{"formula": "LiMnSe2", "sg": "P-6m2", "xc": "r2SCAN", "D_calc [g/cm3]": 4.20, "formation energy with respect to competing phases [meV per atom]": 131, "cohesion energy [eV/atom]": 3.36, "N(EF) [per eV per atom]": 0.35}
{"formula": "HoAgCdZn", "sg": "F-43m", "xc": "r2SCAN", "D_calc [g/cm3]": 9.47, "N(EF) [per eV per atom]": 0.362}
{"formula": "Sn2(SO4)F2", "sg": "P2", "xc": "r2SCAN+rVV10", "D_calc [g/cm3]": 4.53, "cohesion energy [eV/atom]": 4.33}
{"formula": "Ti2Re", "sg": "P-3m1", "xc": "PBE", "D_calc [g/cm3]": 9.90, "formation energy with respect to competing phases [meV per atom]": -52, "cohesion energy [eV/atom]": 6.44, "N(EF) [per eV per atom]": 1.02}
{"formula": "rhombohedral KAsF6", "xc": "r2SCAN", "D_calc [g/cm3]": 3.07, "formation energy with respect to competing phases [meV per atom]": 17, "cohesion energy [eV/atom]": 3.75}
{"formula": "NaNi2As2", "sg": "R-3", "xc": "r2SCAN+rVV10", "D_calc [g/cm3]": 4.83, "cohesion energy [eV/atom]": 3.71, "N(EF) [per eV per atom]": 0.53}
{"formula": "TiPN3", "sg": "Pmc21", "xc": "r2SCAN", "D_calc [g/cm3]": 3.35, "cohesion energy [eV/atom]": 5.49}
{"formula": "Ta2BSe2", "sg": "R-3m", "xc": "r2SCAN+rVV10", "D_calc [g/cm3]": 9.90, "formation energy with respect to competing phases [meV per atom]": 13, "cohesion energy [eV/atom]": 6.59, "N(EF) [per eV per atom]": 0.30}
{"formula": "cubic Sr2MgWO6", "xc": "r2SCAN", "D_calc [g/cm3]": 6.43, "cohesion energy [eV/atom]": 6.04}
{"formula": "LiPdPtBe", "sg": "F-43m", "xc": "r2SCAN", "D_calc [g/cm3]": 11.31, "formation energy with respect to competing phases [meV per atom]": 5, "cohesion energy [eV/atom]": 4.42, "N(EF) [per eV per atom]": 0.22}
{"formula": "LuB6", "sg": "Pm-3m", "xc": "r2SCAN", "D_calc [g/cm3]": 5.92, "formation energy with respect to competing phases [meV per atom]": 100, "cohesion energy [eV/atom]": 6.26, "N(EF) [per eV per atom]": 0.11, "observed": "density 5.701 g/cm³ (X-ray density)"}
{"formula": "BaSb2S4", "sg": "P21", "xc": "r2SCAN+rVV10", "D_calc [g/cm3]": 4.31, "formation energy with respect to competing phases [meV per atom]": 55, "cohesion energy [eV/atom]": 3.84}
{"formula": "Cs2NiSb2", "sg": "Cmmm", "xc": "r2SCAN+rVV10", "D_calc [g/cm3]": 5.23, "formation energy with respect to competing phases [meV per atom]": 61, "cohesion energy [eV/atom]": 2.85, "N(EF) [per eV per atom]": 0.32}
{"formula": "cubic perovskite CsCdF3", "xc": "r2SCAN", "D_calc [g/cm3]": 5.60, "formation energy with respect to competing phases [meV per atom]": -16, "cohesion energy [eV/atom]": 3.61, "observed": "density 5.639 g/cm³ (perovskite (cubic), 298 K, X-ray)"}
{"formula": "TlLaP2Se6", "sg": "P21/c", "xc": "r2SCAN+rVV10", "D_calc [g/cm3]": 5.44, "formation energy with respect to competing phases [meV per atom]": -46, "cohesion energy [eV/atom]": 3.82}
{"formula": "Pt5GaAs", "sg": "P4/mmm", "xc": "r2SCAN", "D_calc [g/cm3]": 16.88, "formation energy with respect to competing phases [meV per atom]": 19, "cohesion energy [eV/atom]": 5.26, "N(EF) [per eV per atom]": 0.16}